First-principles data

When intermetallic Co3Ni4Pt in P2/m is calculated with EAM (force field), the Hill shear modulus is 69.27 GPa, the Young's modulus E in the Hill approximation is 185.1 GPa, the ν_VRH is 0.336, the speed of sound (longitudinal, polycrystalline) is 5.006 km/s, the vt (polycrystal) is 2.489 km/s and the ΘD (elastic) is 371.0 K.

When K2SnSeTe in P2_1/m is calculated with hybrid DFT (HSE06), the calculated direct gap Eg,dir is 1.537 eV.